Within optB88-vdW//rev-vdW-DF2, the reaction CH3C(O)CC(CH2)O* + O* → CH3C(O)CC(CH)O* + OH* on Mo(110) (remark: not checked against measurements) is found to have a ΔE_r (each adsorbed species calculated separately) of 1.05 eV. Within rev-vdW-DF2//r2SCAN+rVV10, the reaction Hf(NMe2)4 → Hf(NMe2)3* + NMe2* (Hf(NMe2)4 = tetrakis(dimethylamido)hafnium) at a full inhibitor layer of aniline (bound by aniline → C6H6N* + ½ H2; 1.9 per nm²) on bare Ru(0001) slab (1.57 nm² cell) (remark: not checked against measurements) is found to have an adsorbed-product state energy with respect to the isolated reactants of -1.01 eV.